Task: estimate the HSE06 on r²SCAN geometries result for an O atom (bonded to 2 In and 1 Ga; 2.93 Å from the defect) at an O vacancy (charge 0; the missing O was bonded to 2 Ga and 1 Zn; nearest metals Zn at 1.4 Å, Ga at 1.7 Å, Ga at 2.8 Å, Ga at 3.6 Å and In at 3.7 Å) in amorphous InGaZnO4 of low density (5.24 g/cm³) (remark: such values missed their lab check; a learned potential made the glass; the sign means little, as η is near 1).
Answer: electric quadrupole coupling constant C_Q of the O-17 nucleus -3.40 MHz